Calculated properties

a 6-atom Sb cluster on monolayer MoSe2, lowest heaped or upright form by r2SCAN+rVV10 => minimum intra-cluster Sb-Sb bond length 2.85 angstrom, shortest distance to a surface Se atom 3.66 angstrom, overall charge state of the cluster from Bader charge analysis 0.12 e, total Hirshfeld spin moment of the cluster 0.0 μB, E_adh, frozen free-cluster reference (positive = bound) 0.91 eV